Calculated properties

DFT (r2SCAN) predicts that orthorhombic Ra2YInO5 (space group Ima2) has a volume of 19 Å³/atom.
DFT (PBE) gives hexagonal ZrTiSi (space group P-62m) a net magnetic moment of 0.0 μB/atom.
DFT (PBE) gives cubic Rb2LiScF6 (space group Fm-3m) a volume of 15 Å³/atom.
DFT (r2SCAN) predicts that orthorhombic As2P2Te (space group P212121) (treated as non-magnetic) has a volume of 29 Å³/atom.
DFT (r2SCAN) predicts that monoclinic Zn3SnO2N2 (space group Pm) has a density of 6.11 g/cm³, an energy above competing phases of 49 meV/atom and a cohesive energy of 3.68 eV/atom.
DFT (r2SCAN) predicts that tetragonal RhSn2 (space group I4/mcm) has a density of 9.56 g/cm³, an energy above competing phases of 51 meV/atom, a cohesive energy of 4.34 eV/atom and a states at Fermi level of 0.39 per eV per atom. When RhSn2 (CoGe2 type) is measured, the density is 9.39 g/cm³ (low-temperature form).
DFT (PBE) gives tetragonal Cs2SrAuBi (space group P4/nmm) a net magnetic moment of 0.0 μB/atom.
DFT (r2SCAN) gives La2Fe2Cl (space group P63/mmc) a density of 5.81 g/cm³, an energy above competing phases of 79 meV/atom, a cohesive energy of 4.37 eV/atom and a states at Fermi level of 0.36 per eV per atom.
DFT (PBE) predicts that trigonal Ti8O (space group P-3m1) has a density of 4.65 g/cm³, an energy above competing phases of 12 meV/atom, a cohesive energy of 5.67 eV/atom and a states at Fermi level of 0.75 per eV per atom.
DFT (r2SCAN) predicts that GdPt5 (space group F-43m) (remark: the magnetic order is undecided) has a net magnetic moment of 1.2 μB/atom.
DFT (r2SCAN) gives tetragonal LaAgZn3 (space group I4mm) a density of 7.26 g/cm³, an energy above competing phases of 40 meV/atom, a cohesive energy of 2.53 eV/atom and a states at Fermi level of 0.81 per eV per atom.
PBE, unrelaxed gives Mn3Se2S (space group Cmcm) a mean altermagnetic splitting in PBE of 0.216 eV, a largest altermagnetic splitting in PBE of 0.85 eV and a largest site moment in PBE of 4.04 μB.
r2SCAN+U predicts that cubic LiReO4 (lithium perrhenate) (space group F-43m) has a calculated least direct gap of 5.05 eV.
DFT (r2SCAN) gives tetragonal La2AsTe (space group I41/amd) a net magnetic moment of 0.0 μB/atom.
r2SCANh gives rhombohedral AcAgO2 (space group R-3m) a net magnetic moment of 0.0 μB/atom.
DFT (r2SCAN) gives orthorhombic BaLu2NiO5 (space group Immm) a density of 8.81 g/cm³, an energy above competing phases of 28 meV/atom and a cohesive energy of 6.32 eV/atom.